Simulation summary

Crystal; Space group; System; Method; Remark; Result
K3Ta3O6(BO3)2; P-62m; -; r²SCAN; -; "G 65 GPa; Young modulus 172 GPa"
KLiBeF4; No. 15; -; r2SCAN+rVV10; -; calculated band-gap energy 6.08 eV
Pd5InSe; P4/mmm; -; phonons alone in r2SCAN, at 300 K; -; electron mean free path λ at 300 K (r2SCAN) 7.9 nm
ScAuGe; No. 186; -; r2SCAN+rVV10; -; net magnetic moment μ 0.00 μB per atom
Na2AgBi; P63/mmc; -; r2SCAN+rVV10; -; net magnetic moment μ 0.00 μB per atom
ScTeCl; No. 131; -; r2SCAN+rVV10; without LO-TO splitting; highest Γ-point phonon frequency 310 cm⁻¹
HfAl5; No. 65; -; r²SCAN; -; atomic volume 16.7 Å³/atom
Pb(SCN)Cl; No. 62; -; r²SCAN; -; heat of formation -0.38 eV per atom
TbBS3; Pna21; -; HSE06; 4f levels left out; calculated band-gap energy 3.30 eV
SrAuSi; P63/mmc; -; r²SCAN; -; Fermi-level spin polarization magnitude 41 %
CaAl2P2; P63/mmc; -; r2SCAN+rVV10; -; atomic volume 21.1 Å³/atom
KNaTiO3; No. 63; -; HSE06; -; calculated minimum vertical gap between the valence and conduction bands 5.46 eV
BaIn2Se; No. 123; -; r2SCAN+rVV10; -; net magnetic moment μ 0.00 μB per atom
Na2BeH4; No. 11; -; r²SCAN; -; atomic volume 11.6 Å³/atom
Cs4OCl2; No. 12; -; r2SCAN+rVV10; -; net magnetic moment μ 0.00 μB per atom
NaN5; No. 38; -; r²SCAN; -; heat of formation 0.12 eV per atom
Cs2AgInCl6 double perovskite; No. 225; -; r2SCAN+rVV10; -; net magnetic moment μ 0.00 μB per atom
Fe3Pt2Ga; No. 65; -; r2SCAN+rVV10; -; "density 12.91 g cm⁻³; energy relative to competing phases 47 meV/atom; cohesive energy 5.32 eV per atom; DOS at the Fermi level 0.42 per eV per atom"
chalcopyrite NaPN2; I-42d; -; HSE06; -; "calculated minimum vertical gap between the valence and conduction bands 6.31 eV; density 3.17 g cm⁻³"
Nb4SnB2; I4/mcm; element: Sn; PET-MAD, harmonic, on a structure that the potential relaxed and DFT didn't; -; rms displacement of Sn along one axis at 298 K from a machine-learned potential 0.074 Å
NaAcTe2; No. 166; -; HSE06; -; atomic volume 37.1 Å³/atom
Zr2TcIn; No. 123; -; r²SCAN; -; heat of formation -0.46 eV per atom
epsilon-ZrH2; I4/mmm; -; PBEsol; -; "phonon-limited resistivity along the most conductive direction at 300 K 12.82 μΩ cm; resistivity anisotropy ρ_max/ρ_min 1.06; Ziman resistivity ρe-ph at T = 77 K 2.11 μΩ cm; temperature coefficient of the phonon-limited resistivity at 300 K 0.40 % per K; electron momentum relaxation time at 300 K (Drude model) 26.4 fs; ħω_p (PBEsol) 3.73 eV"
LiZnPS4; I-4; -; r²SCAN; -; "ε∞ 4.53; lowest optical phonon frequency at Γ 87 cm⁻¹; highest Γ-point phonon frequency including LO–TO splitting 585 cm⁻¹"